DFT results

gaseous Pt(NH2)4F2 was studied in ωB97M-V//ωB97X-D3(BJ) (remark: spin-contaminated), where its ground-state spin multiplicity equals 1. gaseous Cr(CO)4(PMe3)⁻ (anion of: tetracarbonyl(trimethylphosphine)chromium) was studied in ωB97M-V//ωB97X-D3(BJ), where its ground-state spin multiplicity equals 2. gaseous NiMe2(tmeda) (name: dimethyl(tetramethylethylenediamine)nickel) was studied in ωB97M-V//ωB97X-D3(BJ), where its ground-state spin multiplicity equals 1. Within ωB97M-V//ωB97X-D3(BJ), gaseous CoFCl(tmeda)⁺ (cation of: chlorofluoro(tetramethylethylenediamine)cobalt) is found to have a ground-state spin multiplicity of 5. Within ωB97M-V//ωB97X-D3(BJ), gaseous PdMe2(PMe3)⁺ (rearranged, cation of: dimethyl(trimethylphosphine)palladium) is found to have a ground-state spin multiplicity of 2. Within ωB97M-V//ωB97X-D3(BJ), gaseous VEt3(OH)⁺ (cation of: triethyl(hydroxo)vanadium) is found to have a ground-state spin multiplicity of 1.